Simulation summary

In₂PdY₆ [P6̄2m, no. 189] | PBEsol | density of states within about 0.2 eV of the Fermi level 1.480 states/eV per atom
Al₃NiPt₂Hf₃ [P6̄2m, no. 189], +0.8% [0001] uniaxial strain | PBEsol | density of states within about 0.2 eV of the Fermi level 0.301 states/eV per atom | energy relative to the unstrained cell 0.421 meV/atom | uniaxial stress, positive in tension 0.830 GPa